Simulation summary

Task: estimate the PBEsol result for a neutral Y vacancy defect (site 1 of 2) in LuY2La3O9 (No. 156) (30-atom supercell, elemental reference states) (remark: doubtful).
Answer: formation enthalpy 11.48 eV

Task: estimate the r2SCAN+SOC result for a neutral C vacancy (next to 1 Mo, 3 Ti and 2 W) in WTi3Mo2C6 (C2/m) (36-atom cell, from the pure elements) (remark: doubtful: it includes the strain energy of another functional's geometry).
Answer: formation enthalpy 0.18 eV

Task: estimate the r2SCAN result for a neutral Ga vacancy defect (site 2 of 5) in ordered Ga0.625Al0.375P0.625As0.375 (No. 1) (32-atom supercell, elemental reference states).
Answer: formation enthalpy 2.87 eV

Q: What does HSE06 give for a neutral Ti vacancy defect in CuWTi2 (No. 123) (32-atom supercell, elemental reference states) (remark: doubtful: it includes the strain energy of another functional's geometry)?
A: The formation enthalpy is 3.35 eV.

Q: What does HSE06 give for a neutral Rb vacancy defect (8-fold site) in MnRb4Br6 (No. 167) (44-atom supercell, elemental reference states) (remark: doubtful: it includes the strain energy of another functional's geometry)?
A: The formation enthalpy is 4.73 eV.

Task: estimate the rVV10 result for a neutral S vacancy defect (site 3 of 5) in NbZr2Hf2S10 (No. 164) (45-atom supercell, elemental reference states).
Answer: formation enthalpy 4.08 eV

Q: What does r2SCAN+D3(BJ) give for a neutral In-on-Hf antisite (14-fold site) in Hf6PtIn2 (P-62m) (27-atom cell, from the pure elements)?
A: The formation enthalpy is 0.19 eV.

Task: estimate the HSE06 result for a neutral Ca-on-Y antisite in CuAgYCa (No. 216) (32-atom supercell, elemental reference states) (remark: doubtful: it includes the strain energy of another functional's geometry).
Answer: formation enthalpy 0.15 eV

Q: What does OFR2 give for a neutral Hf vacancy defect (site 2 of 3) in NbHf6C7 (No. 166) (42-atom supercell, elemental reference states) (remark: doubtful: it includes the strain energy of another functional's geometry)?
A: The formation enthalpy is 9.31 eV.

Task: estimate the PBEsol result for a neutral C interstitial in Ca4AuAg2 (R-3m) (28-atom cell, from the pure elements).
Answer: formation enthalpy 2.03 eV

Q: What does MS1 give for neutral interstitial B in Cu2Sr5O8 (No. 139) (45-atom supercell, elemental reference states) (remark: doubtful: it includes the strain energy of another functional's geometry)?
A: The formation enthalpy is -2.84 eV.

Task: estimate the r2SCAN+rVV10 result for a neutral Al-on-Pd antisite in Al4Pd4Ca3 (No. 121) (33-atom supercell, elemental reference states) (remark: doubtful: it includes the strain energy of another functional's geometry).
Answer: formation enthalpy 1.34 eV

Q: What does r2SCAN give for a neutral Zn vacancy defect (site 1 of 4) in ZnO (No. 160) (supercell of 32 atoms, under oxygen-rich conditions)?
A: The formation enthalpy is 2.74 eV.

Task: estimate the r2SCAN result for a neutral Zr-on-Pd antisite (next to 8 Pd and 4 Sc) in Pd6ZrSc (No. 123) (32-atom supercell, elemental reference states) (remark: doubtful).
Answer: formation enthalpy 1.71 eV

Task: estimate the SevenNet-l3i5 (machine-learned potential) result for a neutral Si vacancy defect (next to 4 Ir and 5 Ni) in Ni3IrSi2 (No. 26) (24-atom supercell, elemental reference states).
Answer: formation enthalpy 2.62 eV

Q: What does SevenNet-0 (machine-learned potential) give for a neutral Te vacancy defect (next to 1 Cd and 3 Zn) in Zn3Cd3S4Te2 (No. 8) (36-atom supercell, elemental reference states)?
A: The formation enthalpy is 1.82 eV.